Calculated properties

In the lab, SrZrO3 (Pnma) shows a formation enthalpy of -1767.3 kJ/mol (298 K).
Q: What does r2SCAN give for orthorhombic strontium zirconium trioxide [Pnma]?
A: The formation energy is -3.59 eV per atom.

Q: What does r2SCAN give for monoclinic NiGeSb [P2₁/c]?
A: The formation energy is -0.14 eV per atom.